First-principles data

Within DFT (r2SCAN), Cd₅ZnS₂Te₄ (space group P3m1, trigonal) is found to have a formation energy from the elements of -0.6 eV per atom.
SnMoO4 (space group I41md) was studied in DFT (LDA) (remark: doubtful: it includes the strain energy of another functional's geometry), where its formation energy from the elements equals -2.0 eV per atom.
Ba₂OTe (space group P4/nmm, tetragonal) was studied in DFT (r2SCAN), where its formation energy from the elements equals -2.5 eV per atom.
Within DFT (r2SCAN), cerium platinum silicide (CePtSi) (space group I4₁md, tetragonal) is found to have a formation energy from the elements of -1.2 eV per atom.
Within DFT (PBEsol), the La-Ag-Al-In compound LaAg₂AlIn (space group I4mm, tetragonal) (1 + 1 superlattice) is found to have a formation energy from the elements of -0.3 eV per atom.
rock-salt MnSe was studied in AM05 (remark: not the ground state), where its formation energy from the elements equals -0.1 eV per atom. Experimentally, it has a formation enthalpy of -154.9 kJ/mol.
Within hybrid DFT (HSE06), the Ti-Nb compound TiNb (space group Pmmn, orthorhombic) (remark: doubtful: it includes the strain energy of another functional's geometry) is found to have a formation energy from the elements of 0.1 eV per atom.
the Nb-Al compound NbAl (space group P4/mmm, tetragonal) was studied in hybrid DFT (HSE06), where its formation energy from the elements equals -0.4 eV per atom.
Within rMS-RPBEl, potassium zirconium oxide (KZrO₃) (space group C2/m, monoclinic) (remark: doubtful: it includes the strain energy of another functional's geometry) is found to have a formation energy from the elements of -2.4 eV per atom.
Zr8TeSe2S (space group Cm) (1 + 1 superlattice) was studied in SevenNet-0 (machine-learned potential), where its formation energy from the elements equals -0.8 eV per atom.
the Hf-Pd-Cu compound Hf₄PdCu (space group Cmmm, orthorhombic) was studied in DFT (PBEsol), where its formation energy from the elements equals -0.3 eV per atom.
Within hybrid DFT (HSE06), Al₂PBi (space group R3̄m, rhombohedral) (remark: doubtful: it includes the strain energy of another functional's geometry) is found to have a formation energy from the elements of -0.1 eV per atom.
ScAgCuIn (space group F-43m) was studied in PET-MAD-S 1.6 (machine-learned potential), where its formation energy from the elements equals -0.3 eV per atom.
Within DFT (r2SCAN), tetragonal MoSrO₄ is found to have a formation energy from the elements of -2.8 eV per atom. Experiment gives MoSrO4 (I41/a) a formation enthalpy of -1559 kJ/mol (tetragonal).
titanium molybdenum magnesium carbide (TiMoMgC) (space group P6₃mc, hexagonal) was studied in AM05 (remark: doubtful: it includes the strain energy of another functional's geometry), where its formation energy from the elements equals -0.3 eV per atom.
alpha-Ta₂C was studied in r2SCAN+SOC, where its formation energy from the elements equals -0.7 eV per atom. Experimentally, it has a formation enthalpy of -197.5 kJ/mol (298 K).